Simulation summary

[GGA-PBEsol] InAlO3 (space group R32), neutral Al-on-In antisite, 40-atom cell: mean outward shift of the defect site's first shell of neighbours = -0.172 Å, largest shift of a host atom = 0.240 Å
[GGA-PBE] ordered Na0.5Li0.5NbO3 (space group R3), neutral Nb monovacancy (3-fold site), cell size N_atoms = 40: mean outward shift of the defect site's first shell of neighbours = 0.765 Å, largest shift of a host atom = 1.388 Å